Crystal & Case & Theory & Remark & Result \\
\hline
Cu (111), bare & reaction Ru(dmbd)(CO)3 → Ru(dmbd)(CO)2* + CO* (Ru(dmbd)(CO)3 = tricarbonyl(2,3-dimethylbutadiene)ruthenium) at a full inhibitor layer of pyridine (bound by pyridine → C5H4N* + ½ H2; 4.7 per nm²), less one molecule per cell,, in-plane cell area 1.48 nm² & r2SCAN+rVV10 & an unconfirmed saddle & reacting Ru-C distance at the transition state 2.59 Å; reacting C-Cu distance at the transition state 3.57 Å \\
Ru (0001), bare & reaction Ru(tmm)(CO)3 → Ru(tmm)(CO)2* + CO* (Ru(tmm)(CO)3 = tricarbonyl(trimethylenemethane)ruthenium) at a full inhibitor layer of aniline (bound by aniline → C6H6N* + ½ H2; 1.9 per nm²), less one molecule per cell,, in-plane cell area 1.57 nm² & r2SCAN+rVV10 & - & reacting Ru-C distance at the transition state (shorter of two) 1.89 Å; reacting Ru-C distance at the transition state (longer of two) 2.36 Å \\
W (110), bare & reaction Ru(tmm)(CO)3 → Ru(tmm)(CO)2* + CO* (Ru(tmm)(CO)3 = tricarbonyl(trimethylenemethane)ruthenium) at a full inhibitor layer of butanethiol (bound by BuSH → C4H9* + S* + ½ H2; 2.7 per nm²), in-plane cell area 1.48 nm² & r2SCAN+rVV10 & the inhibitors move aside, over an unknown barrier & reacting Ru-C distance at the transition state 2.73 Å; reacting C-W distance at the transition state 2.04 Å \\
bare Mo(110) & reaction Ru(tmm)(CO)3 → Ru(tmm)(CO)2* + CO* (Ru(tmm)(CO)3 = tricarbonyl(trimethylenemethane)ruthenium) at a full inhibitor layer of acetylacetone (enol) (bound by Hacac → C5H7O2* + ½ H2; 3.3 per nm²), 1.54 nm² cell & r2SCAN+rVV10 & an unconfirmed saddle & reacting Ru-C distance at the transition state 3.00 Å; reacting C-Mo distance at the transition state 2.57 Å \\
clean TiN(100) surface & reaction Ru(tmm)(CO)3 → Ru(tmm)(CO)2* + CO* (Ru(tmm)(CO)3 = tricarbonyl(trimethylenemethane)ruthenium) at a full inhibitor layer of trimethoxy(propyl)silane (bound by Si(nPr)(OMe)3 → SiC5H13O2* + CH3O*; 1.7 per nm²), less one molecule per cell,, in-plane cell area 1.78 nm² & r2SCAN+rVV10 & - & reacting Ru-C distance at the transition state 2.90 Å; reacting C-Ti distance at the transition state 2.25 Å \\
bare Pt(111) & reaction Ru(tmm)(CO)3 → Ru(tmm)(CO)2* + CO* (Ru(tmm)(CO)3 = tricarbonyl(trimethylenemethane)ruthenium) at a full inhibitor layer of aniline (bound by aniline → aniline*; 1.8 per nm²), 1.67 nm² cell & r2SCAN+rVV10 & the inhibitors move aside, over an unknown barrier & reacting Ru-C distance at the transition state 2.45 Å; reacting Ru-Pt distance at the transition state 2.78 Å; reacting C-Pt distance at the transition state 2.05 Å \\